Simulation summary

| Compound | Symmetry | System | Functional | Remark | Change in rigid work of separation per Rh atom relative to the pure crystal [eV] | Critical stress σc for rigid cleavage, estimated at the r²SCAN peak-stress opening [GPa] | Relative change in maximum cleavage stress with respect to the pristine crystal, estimated at the separation where the r²SCAN traction peaks [%] |
|---|---|---|---|---|---|---|---|
| copper (Cu) | Fm-3m, cubic | brittle cleavage along a (111) sheet of Rh solutes occupying Cu lattice sites, Γ_Rh = 4.52 nm⁻² (1 per 4 primitive 2D cells), cell charge q = 0, cleaved between atomic planes spaced by 2.06 Å | PBEsol on rescaled r2SCAN geometries | not checked against measurements | 0.22 | 25.7 | 8.4 |